Computed values

Formula & System & Method & Remark & Result \\
\hline
the gas-phase abstraction Ga(C2H5)3 + Br → Ga(C2H4)(C2H5)2 + HBr & - & ωB97M-V//ωB97X-D3(BJ) & - & reaction enthalpy ΔH$_r$ (298 K) 14.0 kJ/mol; ΔG of reaction at 100 °C and 1 bar 5.5 kJ/mol; ΔG of reaction at 200 °C and 1 bar 2.4 kJ/mol; ΔG of reaction at 300 °C and 1 bar -1.0 kJ/mol; ΔG of reaction at 400 °C and 1 bar -4.4 kJ/mol \\
gas-phase reaction Ru(C2H5)Cp(CO)2 + Si(NH2)4 → Ru(C2H5)(NH2)(CO)2 + Si(NH2)3(cyclo[CHCHCHCHCH]) & second reactant: a molecular model of an amino group; surface modeled: silicon nitride & PBE0-D3(BJ)//ωB97X-D3(BJ) & not checked against measurements & reaction enthalpy ΔH$_r$ (298 K) 240.4 kJ/mol \\
the gas-phase ligand exchange InF3 + GeH4 → InHF2 + GeH3F & - & r²SCAN-D4//ωB97X-D3(BJ) & not checked against measurements & reaction enthalpy ΔH$_r$ (298 K) -36.5 kJ/mol \\
gas-phase protolysis Pt(MeCp)(CH3)3 + CH3C(O)OH → Pt(CH3C(O)O)(CH3)3 + MeCpH & MeCpH: 1-methylcyclopentadiene & PBE0-D3(BJ)//ωB97X-D3(BJ) & the same calculation in ωB97M-V missed its lab check on transition metals' reaction enthalpies & reaction enthalpy ΔH$_r$ (298 K) 53.3 kJ/mol \\
gas-phase reaction of Zr(N(CH$_3$)$_2$)4 with SiH$_4$ to form Zr(N(CH$_3$)$_2$)3(SiH$_3$) and HN(CH$_3$)$_2$ & - & r²SCAN-D4//ωB97X-D3(BJ) & not checked against measurements & reaction enthalpy ΔH$_r$ (298 K) 78.8 kJ/mol \\
the gas-phase protolysis NbH3Cl2 + H2 → NbH4Cl + HCl & - & CCSD(T)//ωB97X-D3(BJ) & the same calculation in ωB97M-V missed its lab check on transition metals' reaction enthalpies & reaction enthalpy ΔH$_r$ (298 K) 205.3 kJ/mol \\
reaction ReF$_6$(g) + Si$_2$H$_6$(g) → Re(SiH$_3$)F$_5$(g) + SiH$_3$F(g) & - & r²SCAN-D4//ωB97X-D3(BJ) & not checked against measurements; strong spin-orbit coupling is left out & reaction enthalpy ΔH$_r$ (298 K) -46.3 kJ/mol \\
the gas-phase ligand exchange RuCl2(CO)3 + Al(CH3)3 → Ru(CH3)Cl(CO)3 + Al(CH3)2Cl & - & r²SCAN-D4//ωB97X-D3(BJ) & not checked against measurements & reaction enthalpy ΔH$_r$ (298 K) -80.2 kJ/mol \\
HfF$_4$ + CH$_3$CH$_2$OH → Hf(CH$_3$CH$_2$O)F$_3$ + HF (gas-phase protonolysis) & - & ωB97M-V//ωB97X-D3(BJ) & this method missed its lab check on transition metals' reaction enthalpies & reaction enthalpy ΔH$_r$ (298 K) 28.5 kJ/mol; ΔG of reaction at 100 °C and 1 bar 28.3 kJ/mol; ΔG of reaction at 200 °C and 1 bar 29.1 kJ/mol; ΔG of reaction at 300 °C and 1 bar 29.9 kJ/mol; ΔG of reaction at 400 °C and 1 bar 30.7 kJ/mol \\
exchange reaction GeCl$_4$(g) + GeH$_4$(g) → GeHCl$_3$(g) + GeH$_3$Cl(g) & - & CCSD(T)//ωB97X-D3(BJ) & not checked against measurements & reaction enthalpy ΔH$_r$ (298 K) -4.9 kJ/mol \\
exchange reaction MoO$_2$(C$_2$H$_5$)Br(g) + Zn(C$_2$H$_5$)$_2$(g) → MoO$_2$(C$_2$H$_5$)$_2$(g) + Zn(C$_2$H$_5$)Br(g) & - & CCSD(T)//ωB97X-D3(BJ) & not checked against measurements & reaction enthalpy ΔH$_r$ (298 K) -28.4 kJ/mol \\
the gas-phase abstraction RuF5 + GeH3 → RuF4 + GeH3F & - & ωB97M-V//ωB97X-D3(BJ) & this method missed its lab check on transition metals' reaction enthalpies & reaction enthalpy ΔH$_r$ (298 K) -292.9 kJ/mol; ΔG of reaction at 100 °C and 1 bar -294.5 kJ/mol; ΔG of reaction at 200 °C and 1 bar -294.6 kJ/mol; ΔG of reaction at 300 °C and 1 bar -294.6 kJ/mol; ΔG of reaction at 400 °C and 1 bar -294.5 kJ/mol \\
exchange reaction TiH$_2$Cl$_2$(g) + BH$_3$(g) → TiH$_3$Cl(g) + BH$_2$Cl(g) & - & PBE0-D3(BJ)//ωB97X-D3(BJ) & not checked against measurements & reaction enthalpy ΔH$_r$ (298 K) 107.1 kJ/mol \\
exchange reaction ReF$_6$(g) + Zn(C$_2$H$_5$)$_2$(g) → Re(C$_2$H$_5$)F$_5$(g) + Zn(C$_2$H$_5$)F(g) & - & PW6B95-D3(BJ)//ωB97X-D3(BJ) & not checked against measurements; strong spin-orbit coupling is left out & reaction enthalpy ΔH$_r$ (298 K) -48.8 kJ/mol \\
gas-phase reaction HfCp2Cl2 + cyclo[OSiH2OSiH2OSiH2] → Hf(OSiH2OSiH2OSiH2(cyclo[CHCHCHCHCH]))CpCl2 & second reactant: a molecular model of a siloxane ring of three Si; surface modeled: silica & r²SCAN-D4//ωB97X-D3(BJ) & not checked against measurements & reaction enthalpy ΔH$_r$ (298 K) 27.8 kJ/mol \\
the gas-phase ligand exchange Hf(N(CH3)2)4 + AlCl3 → Hf(N(CH3)2)3Cl + Al(N(CH3)2)Cl2 & - & PBE0-D3(BJ)//ωB97X-D3(BJ) & not checked against measurements & reaction enthalpy ΔH$_r$ (298 K) -65.5 kJ/mol \\
gas-phase protolysis Cu(dmap)2 + N2H4 → Cu(NH2NH)(dmap) + Hdmap & Hdmap: 1-dimethylamino-2-propanol, dmap: 1-dimethylamino-2-propoxide & PBE0-D3(BJ)//ωB97X-D3(BJ) & the same calculation in ωB97M-V missed its lab check on transition metals' reaction enthalpies & reaction enthalpy ΔH$_r$ (298 K) 90.7 kJ/mol \\
gas-phase abstraction reaction of Al(CH$_3$)$_3$ with CF$_3$ to give Al(CH$_2$)(CH$_3$)$_2$ and CHF$_3$ & - & PW6B95-D3(BJ)//ωB97X-D3(BJ) & - & reaction enthalpy ΔH$_r$ (298 K) -26.6 kJ/mol \\
exchange reaction YCl$_3$(g) + AlI$_3$(g) → YCl$_2$I(g) + AlClI$_2$(g) & - & r²SCAN-D4//ωB97X-D3(BJ) & not checked against measurements & reaction enthalpy ΔH$_r$ (298 K) -2.5 kJ/mol \\
In(CH$_3$O)$_2$F + CH$_3$OH → In(CH$_3$O)$_3$ + HF (gas-phase protonolysis) & - & ωB97M-V//ωB97X-D3(BJ) & - & reaction enthalpy ΔH$_r$ (298 K) 37.5 kJ/mol; ΔG of reaction at 100 °C and 1 bar 46.0 kJ/mol; ΔG of reaction at 200 °C and 1 bar 48.8 kJ/mol; ΔG of reaction at 300 °C and 1 bar 51.5 kJ/mol; ΔG of reaction at 400 °C and 1 bar 54.3 kJ/mol \\
the gas-phase silylation Co(tmeda)Cl2 + SiHCl3 → Co(SiCl3)(tmeda)Cl + HCl & tmeda: tetramethylethylenediamine & r²SCAN-D4//ωB97X-D3(BJ) & not checked against measurements & reaction enthalpy ΔH$_r$ (298 K) 91.9 kJ/mol \\
the gas-phase ligand exchange Ir(hfac)(CO)2 + AlCl3 → IrCl(CO)2 + Al(hfac)Cl2 & hfac: hexafluoroacetylacetonate & PW6B95-D3(BJ)//ωB97X-D3(BJ) & not checked against measurements & reaction enthalpy ΔH$_r$ (298 K) -24.5 kJ/mol \\
gas-phase abstraction Cu(P(CH3)3)(acac) + OH → Cu(CH3C(O)CHC(CH2)O)(P(CH3)3) + H2O & acac: acetylacetonate & PW6B95-D3(BJ)//ωB97X-D3(BJ) & the same calculation in ωB97M-V missed its lab check on transition metals' reaction enthalpies & reaction enthalpy ΔH$_r$ (298 K) -98.1 kJ/mol \\
gas-phase protolysis PtH(CH3)2Cp + H2 → PtH2(CH3)Cp + CH4 & - & PBE0-D3(BJ)//ωB97X-D3(BJ) & the same calculation in ωB97M-V missed its lab check on transition metals' reaction enthalpies & reaction enthalpy ΔH$_r$ (298 K) -79.6 kJ/mol \\